First-principles data

crystal	space group	system	method	remark	result
orthorhombic B₂NbO₆Rb	Pmn2₁	negative charge carriers (e⁻)	HSE06 + SOC	-	largest ratio of power factor to scattering time at room temperature with a thermopower of at least 100 μV/K in magnitude 8.1 ×10¹⁰ W/(m K² s)
tetragonal AlCuHg₂Se₄	I-4	hole transport	r²SCAN + SOC	The undoped crystal's own electrons and holes change the coefficient by 10 μV/K or more up to 10¹⁸ per cm³ at 300 K, up to 10¹⁹ at 600 K and up to 10²⁰ at 900 K, and the second set's often at heavier doping and lower temperature too. Those values, of which some even have their sign reversed, hang on the gap, and on giving electrons and holes the same relaxation time. r2SCAN usually makes a gap too narrow. HSE06 gives these bands a gap of 0.82 eV	maximum PF/τ at room temperature 15 ×10¹⁰ W/(m K² s); maximum PF/τ at 600 K 42 ×10¹⁰ W/(m K² s); maximum PF/τ at 900 K 60 ×10¹⁰ W/(m K² s)
monoclinic CuP₂	P2₁/c	negative charge carriers (e⁻)	r²SCAN + SOC	The undoped crystal's own electrons and holes change the coefficient by 10 μV/K or more up to 10¹⁸ per cm³ at 900 K, and the second set's often at heavier doping and lower temperature too. Those values hang on the gap, and on giving electrons and holes the same relaxation time. r2SCAN usually makes a gap too narrow. HSE06 gives these bands a gap of 1.52 eV	maximum PF/τ at room temperature 9.5 ×10¹⁰ W/(m K² s); maximum PF/τ at 600 K 35 ×10¹⁰ W/(m K² s); maximum PF/τ at 900 K 70 ×10¹⁰ W/(m K² s)
CdCl2-type NiO₂	-	negative charge carriers (e⁻)	HSE06 + SOC	-	maximum PF/τ at room temperature 25 ×10¹⁰ W/(m K² s); maximum PF/τ at 600 K 63 ×10¹⁰ W/(m K² s); maximum PF/τ at 900 K 96 ×10¹⁰ W/(m K² s)
rhombohedral Ag₃S₈Sc₃Ti	R-3m	negative charge carriers (e⁻)	HSE06 + SOC	-	maximum PF/τ at room temperature 28 ×10¹⁰ W/(m K² s); maximum PF/τ at 600 K 44 ×10¹⁰ W/(m K² s); maximum PF/τ at 900 K 47 ×10¹⁰ W/(m K² s)
tetragonal HfO₈Zr₃	I-42m	negative charge carriers (e⁻)	r²SCAN + SOC	-	largest ratio of power factor to scattering time at room temperature with a thermopower of at least 100 μV/K in magnitude 4.6 ×10¹⁰ W/(m K² s)
monoclinic Ba₂Bi₂O₂S₃	C2/m	hole transport	r²SCAN + SOC	-	largest ratio of power factor to scattering time at room temperature with a thermopower of at least 100 μV/K in magnitude 10 ×10¹⁰ W/(m K² s)
C16H16CdN6O8	P-1	electrons	r²SCAN + SOC	The electrons are so heavy that they may hop rather than move in bands, which the calculation assumes	maximum PF/τ at room temperature 5.8 ×10¹⁰ W/(m K² s); maximum PF/τ at 600 K 5.2 ×10¹⁰ W/(m K² s); maximum PF/τ at 900 K 4.6 ×10¹⁰ W/(m K² s)
triclinic CdC₂O₄·3H₂O	P-1	negative charge carriers (e⁻)	HSE06 + SOC	The electrons are so heavy that they may hop rather than move in bands, which the calculation assumes	maximum PF/τ at room temperature 8.0 ×10¹⁰ W/(m K² s); maximum PF/τ at 600 K 8.9 ×10¹⁰ W/(m K² s); maximum PF/τ at 900 K 8.9 ×10¹⁰ W/(m K² s)
tetragonal Bi₂FO₄Y	P4/mmm	hole transport	HSE06 + SOC	-	maximum PF/τ at room temperature 27 ×10¹⁰ W/(m K² s); maximum PF/τ at 600 K 54 ×10¹⁰ W/(m K² s); maximum PF/τ at 900 K 75 ×10¹⁰ W/(m K² s)
tetragonal AlFO₄Sr₃	I4/mcm	negative charge carriers (e⁻)	r²SCAN + SOC	-	largest ratio of power factor to scattering time at room temperature with a thermopower of at least 100 μV/K in magnitude 2.7 ×10¹⁰ W/(m K² s); largest ratio of power factor to scattering time at 600 K with a thermopower of at least 100 μV/K in magnitude 7.2 ×10¹⁰ W/(m K² s); largest ratio of power factor to scattering time at 900 K with a thermopower of at least 100 μV/K in magnitude 14 ×10¹⁰ W/(m K² s)
monoclinic Ag₃F₇Zr	Cm	negative charge carriers (e⁻)	r²SCAN + SOC	-	maximum PF/τ at room temperature 3.5 ×10¹⁰ W/(m K² s); maximum PF/τ at 600 K 9.6 ×10¹⁰ W/(m K² s); maximum PF/τ at 900 K 17 ×10¹⁰ W/(m K² s)